* CaMoSe4 [I41/a]: DFT (PBEsol) (remark: doubtful: differences from other cells or methods may come from unequal k-meshes, smearings or other settings; without LO-TO splitting) highest-frequency Γ mode without LO–TO splitting 336 cm-1
* Hf2S3 [R-3m]: SCAN+rVV10 density of electronic states g(E) within roughly 0.2 eV on either side of the Fermi level 0.268 states/eV per atom
* AlIrZn$_{2}$ [#119]: r2SCAN meta-GGA mean atomic volume 13.7 Å3/atom
* magnesium telluride (MgTe) [#166], ε = +2% along [11$\bar{2}$0], all other strain components zero: r²SCAN+D3(BJ) (remark: without LO-TO splitting) highest-frequency Γ mode without LO–TO splitting 252 cm-1
* MoSnO$_{4}$ [#198], biaxially strained by +1.5% in the (001) plane: DFT-LDA theoretical VBM–CBM gap 3.01 eV
* HgAlSe [#187]: HSE06 hybrid DFT theoretical VBM–CBM gap 0.29 eV
* InGa$_{3}$AsSb$_{3}$ [#8], at 6 GPa: optB88-vdW density of electronic states g(E) within roughly 0.2 eV on either side of the Fermi level 0.365 states/eV per atom
* Ru$_{6}$GeSi$_{2}$ [#189]: WC density of electronic states g(E) within roughly 0.2 eV on either side of the Fermi level 0.975 states/eV per atom
* Ag2SnGeBr6 [R3], -4.5% uniaxial strain along [0001]: r2SCAN meta-GGA minimum optical phonon frequency ω$_{min}$ at the Γ point (imaginary modes negative) 28.03 cm-1
* Au2PSe4 [I-42m], on the lattice of Cu2PSe4: r²SCAN+rVV10+SOC theoretical VBM–CBM gap 0.00 eV
* CuGeAsTe [#160]: PET-MAD-S 1.6 (machine-learned potential) mean atomic volume 24.7 Å3/atom
* HfNb$_{2}$ [#65]: HSE06 hybrid DFT theoretical VBM–CBM gap 0.00 eV
* GeSi$_{2}$ [#156], -1.2% [0001] uniaxial strain: PET-OMat-S (machine-learned potential) mean atomic volume 21.2 Å3/atom
* Rb$_{2}$Na$_{2}$TiTe$_{4}$ [#21]: DFT (PBEsol) harmonic mean of the directional hole effective masses 0.790 m_e
* cubic Laves phase CaRh$_{2}$: OFR2 density of electronic states g(E) within roughly 0.2 eV on either side of the Fermi level 1.079 states/eV per atom
* CoMnCr$_{4}$Se$_{8}$ [#216]: r2SCAN meta-GGA (remark: not the ground state) mean atomic volume 21.2 Å3/atom
* chalcopyrite zinc tin nitride, at 2.5 GPa: r2SCAN meta-GGA minimum optical phonon frequency ω$_{min}$ at the Γ point (imaginary modes negative) 141.1 cm-1
* RhSbS [#198]: PET-MAD-S 1.6 (machine-learned potential) Tr(κ$_{L}$)/3 at room temperature 16.33 W m-1 K-1, average lattice thermal conductivity of the isotopically pure crystal at room temperature 16.46 W m-1 K-1
* Rb5NaC2O6F2 [Pm]: r2SCAN meta-GGA (remark: doubtful) harmonic mean of the directional hole effective masses 5.844 m_e
* LaCuS2 [P3m1], at 1 GPa: HSE06 hybrid DFT theoretical VBM–CBM gap 2.52 eV
* platinum(II) sulfide (PtS) [#131], -1% [100] uniaxial strain: WC theoretical VBM–CBM gap 0.36 eV [observed: PtS (tetragonal, B17, P42/mmc): band gap = 0.64 eV (polycrystal, thermal gap, p-type)]
* Cu2InBTe3Se [P1]: PET-MAD-S 1.6 (machine-learned potential) mean atomic volume 24.4 Å3/atom
* GaAl$_{3}$BAs$_{5}$ [#160], biaxially strained by -1.5% in the (0001) plane: DFT (PBEsol) minimum optical phonon frequency ω$_{min}$ at the Γ point (imaginary modes negative) 45.11 cm-1
* BaBTe$_{3}$ [#1]: r2SCAN meta-GGA shear sound speed (polycrystalline) 1.240 km/s, elastic Debye temperature θ$_{D}$ 124.6 K